Computed values

| compound | space group | theory | remark | energy relative to the composition-weighted average of InP and InBi in their F-43m forms [meV per atom] |
|---|---|---|---|---|
| In4BiP3 | P-43m, No. 215 | HSE06 | doubtful: it includes the strain energy of another functional's geometry | 74.95 |
| In2BiP | P-4m2, No. 115 | LDA | doubtful: it includes the strain energy of another functional's geometry | 73.46 |